rev-vdW-DF2 run on monolayer α-In2Se3 (tetrahedral side up) sliding over monolayer α-In2Se3 (tetrahedral side down) from the AbBcA BaCcB to the AbBcA CbAaC configuration, compressive normal stress of 0.5 GPa across the layers, letters run bottom to top, capital letters denote anions (remark: not checked against measurements; a layer's own planes slip at some shifts, so it may keep its form only by symmetry; sensitive to the choice of valence shells; a change to the β form may be easier than sliding) finished: sliding barrier = 30.08 meV per unit cell, sliding barrier per area = 2.111 meV/Å²